Calculated properties

MgZn₆O₇ (R3m) by DFT (PBEsol) => a-axis length 3.222 Å, cell parameter along the c axis 55.09 Å, density 5.317 g/cm3, mean distance to the closest neighbouring atom 1.969 Å